ZrNbN3 (space group R-3)
functional: DFT-r2SCAN
net moment: 0.00 μB per atom

Mo₂MnB₂ (space group P4/mbm, no. 127)
functional: DFT-r2SCAN
net moment: 0.00 μB per atom